1. Pb2ZrTiO6 (space group I4mm): DFT (r2SCAN) (remark: doubtful: the cell and its end members may not have kept one structure) energy relative to the composition-weighted average of PbTiO3 and PbZrO3 in their P4mm forms 5.647 meV/atom